Calculated properties

Within PBE0-D3(BJ)/SMD//B3LYP-D4 with no outer waters and a literature proton hydration energy, the reaction [Ca(C$_4$H$_5$O$_6$)(H$_2$O)$_7$]⁺ ⇌ [Ca(C$_4$H$_4$O$_6$)(H$_2$O)$_5$] + 2 H$_2$O + H⁺ in aqueous solution (ligand, in any protonation state: L-tartrate) (remark: the same calculation in ωB97M-V/SMD missed its lab check; the method's mean absolute error on like measurements is 4.1 log units) is found to have a −log K$_a$ at 25 °C of 1.0.
[Y(H$_3$SiO$_4$)(H$_2$O)$_7$]²⁺(aq) ⇌ [Y(H$_3$SiO$_4$)(OH)(H$_2$O)$_6$]⁺(aq) + H⁺(aq) (ligand, in any protonation state: silicate) was studied in PBE0-D3(BJ)/SMD//B3LYP-D4 with 12 explicit outer waters (remark: the same calculation in ωB97M-V/SMD missed its lab check; the method's mean absolute error on like measurements is 2.2 log units), where its −log K$_a$ at 25 °C equals 6.4.